Simulation summary

DFT-r2SCAN predicts that a (100)-oriented surface of Mg2Rh3In (Cmmm) has a surface energy of 1.72 J m⁻².